Simulation summary

## C vacancy near the 4H-SiC/nitrided SiO2 interface, polar faces, 6.4 Å into the 4H-SiC from interface 1, the Si face, (0001), of 4H-SiC against nitrided SiO2, at a site bonded to 4 Si
HSE06 results
remark: one site in one model; shallow levels aren't counted
equilibrium charge state for EF = E_VBM of 4H-SiC: 2 e
stable charge state at the CBM of 4H-SiC: -2 e